Calculations on an N atom (in C6H6N; bonded to H and C, and to 2 La of the surface) of the adsorbed product of the step OH* + aniline → NHPh* + H2O on hydroxylated hexagonal La2O3(0001) surface at a coverage of 10.0 OH nm⁻² (coverage 0.83 × 10¹⁴ cm⁻²) with r2SCAN+rVV10 (remark: one of several forms of this termination; the surface is metastable, as it has a lower form; the product may have lower forms) yield a bond length N-H of 1.02 Å, a bond length N-C of 1.36 Å, a shortest bond length N-La (to the surface) of 2.61 Å, a longest bond length N-La (to the surface) of 2.78 Å and a height above the adsorbate-free surface's top heavy atom of 0.2 Å.

Calculations on an N atom (bonded to 2 H and N, and to Ti of the surface) of intact adsorbed N2H4 on clean anatase TiO2(101) surface (coverage 0.86 × 10¹⁴ cm⁻²) with r2SCAN+rVV10 yield a bond length N-H of 1.02 Å, a bond length N-N of 1.46 Å, a bond length N-Ti (to the surface) of 2.22 Å and a height above the adsorbate-free surface's top heavy atom of 1.4 Å.